DFT (r2SCAN) run on Mg₄HfNb₃N₈ (No. 166) finished: ε2^inter(3 eV) = 8.5, ε2^inter(5 eV) = 3.5
DFT (r2SCAN) run on AuGaSn2 (R3m) finished: ε2^inter(3 eV) = 13, ε2^inter(5 eV) = 3.7
DFT (r2SCAN) run on Y₃Mg₂Ga (No. 164) finished: ε2^inter(3 eV) = 12, ε2^inter(5 eV) = 5.3
DFT (r2SCAN) run on CaSn₃S₄ (No. 65) finished: ε2^inter(3 eV) = 16, ε2^inter(5 eV) = 13
DFT (r2SCAN) run on Ba₃Ga₂Ge₃ (No. 63) finished: ε2^inter(3 eV) = 18, ε2^inter(5 eV) = 6.0
DFT (r2SCAN) run on Y3Pt2Al9 (Immm) finished: ε2^inter(3 eV) = 16, ε2^inter(5 eV) = 8.3
r2SCAN+U run on Sr₄NiRh₃O₁₂ (No. 229) finished: ε2^inter(0.5 eV) = 21, ε2^inter(0.75 eV) = 24, ε2^inter(1 eV) = 3.7, ε2^inter(1.25 eV) = 4.4, ε2^inter(1.5 eV) = 8.8, ε2^inter(2 eV) = 9.0
DFT (r2SCAN) run on Ba2CaAg6 (P6/mmm) finished: ε2^inter(3 eV) = 5.3, ε2^inter(5 eV) = 3.6
DFT (r2SCAN) run on HfCoSi₃ (No. 65) finished: ε2^inter(0.5 eV) = 44, ε2^inter(0.75 eV) = 31, ε2^inter(1 eV) = 21, ε2^inter(1.25 eV) = 19, ε2^inter(1.5 eV) = 15, ε2^inter(2 eV) = 19
DFT (r2SCAN) run on BaPt2ZnIn (I-4m2) finished: ε2^inter(0.5 eV) = 25, ε2^inter(0.75 eV) = 30, ε2^inter(1 eV) = 33, ε2^inter(1.25 eV) = 21, ε2^inter(1.5 eV) = 16, ε2^inter(2 eV) = 10
DFT (r2SCAN) run on TiCuZnGa (Pmmm) finished: ε2^inter(3 eV) = 12, ε2^inter(5 eV) = 13
DFT (r2SCAN) run on MgZnAl₃ (No. 11) finished: ε2^inter(3 eV) = 8.3, ε2^inter(5 eV) = 1.7